CuAsO in Pnma | SevenNet-l3i5 (machine-learned potential) | formation energy per atom -0.34 eV/atom
AlS in P63mc | PBE+D3(BJ) | electron band mass 0.57 m0
IrAuCd4Al2 in R3m | DFT (LDA) | density of states within about 0.2 eV of the Fermi energy 0.362 states/eV per atom
HgZnSeTe in P3m1, +3% biaxial strain in the (11-20) plane, other dimensions held | DFT (LDA) | calculated bandgap 0.00 eV
rock-salt NbC in Fm3̄m, at p = 1.5 GPa | PET-MAD-S 1.6 (machine-learned potential) (remark: without LO-TO splitting) | ω_max(Γ) 414 cm^-1 [observed: NbC (Fm-3m) at ambient pressure: zone-centre TO phonon 17 THz (zone-centre optical mode, TO and LO not distinguished)]
LuTaO₄ in I4̄m2 | DFT-PBE (remark: without LO-TO splitting) | ω_max(Γ) 688 cm^-1
CoCuAl2 in Cmme, +1.5% biaxial strain in the (001) plane | PET-OMAD-S (machine-learned potential) | atomic volume 12.4 Å^3/atom
Ag₃Zn in Pm3̄m | DFT-PBEsol (remark: doubtful) | density of states within about 0.2 eV of the Fermi energy 0.266 states/eV per atom
MnNiF₄ in Cmmm | DFT-PBE | largest local magnetic moment (spin contribution) 4.472 μB
Al₈P₂As₃Sb₃ in P3m1 | MACE-MPA-0 (machine-learned potential) | lowest zone-centre optic mode frequency (negative when imaginary) 31.24 cm^-1
CoAu₂Ag in I4/mmm | DFT-PBE | net magnetization 0.00 μB/atom
TaRuAgAl in F4̄3m | DFT-PBE | density of states within about 0.2 eV of the Fermi energy 0.957 states/eV per atom | Fermi-surface average of vF 2.552 10⁵ m/s
B₂PN, nanosheet, biaxially strained in plane by -1.5% | DFT (r2SCAN) | electron affinity 2.88 eV
GeTaCSn in P3m1 | DFT (LDA) (remark: doubtful: it includes the strain energy of another functional's geometry) | formation energy per atom 0.63 eV/atom
SnSi₃O₈ in C2 | DFT (LDA) | calculated bandgap 3.74 eV
Ca₃CSe in Pm3̄m, fixed Ca₃CTe cell | DFT-PBEsol | lowest zone-centre optic mode frequency (negative when imaginary) -52.68 cm^-1
AlGa₃N₃As in Cm | DFT (r2SCAN) | average distance from the N site to its 4 nearest neighbors 1.999 angstrom
HfNbO₄ in Cmmm | DFT-PBE (remark: doubtful: it includes the strain energy of another functional's geometry) | formation energy per atom -2.91 eV/atom
SnSi5Ge6 in P3m1, +1.5% biaxial strain in the (0001) plane | DFT-PBEsol | energy relative to the unstrained structure 5.033 meV/atom | mean in-plane normal stress in the tension-positive convention 2.435 GPa
GeBiGa₃Te₇ in P3m1, +1.5% (0001) biaxial strain | rVV10 | atomic volume 30.2 Å^3/atom
B2 NiGa in Pm3̄m, -1% (110) biaxial strain | vdW-DF2 | density of states within about 0.2 eV of the Fermi energy 0.535 states/eV per atom | Fermi-surface average of vF 6.021 10⁵ m/s | energy relative to the unstrained structure 1.683 meV/atom | mean in-plane normal stress in the tension-positive convention -1.759 GPa
spinel ZnIn₂O₄, -0.5% (001) biaxial strain | DFT-PBE | energy relative to the unstrained structure 0.472 meV/atom | mean in-plane normal stress in the tension-positive convention -0.943 GPa
HfSeTe, sheet | DFT-PBEsol | workfunction 4.82 eV
KLaO₂ in R3̄m, +3.6% (101̄0) biaxial strain | DFT-PBE | electron band mass 0.48 m0